Simulation summary

[r²SCAN] PdTl₂ in Fm-3m, cubic: total magnetic moment per atom = 0.00 μB per atom